trigonal Cd<sub>2</sub>HgZnS<sub>4</sub> (P3m1) by AM05 → effective mass of electrons 0.11 mₑ
hexagonal RbAlPH (P6<sub>3</sub>mc) by AM05 → effective mass of electrons 0.41 mₑ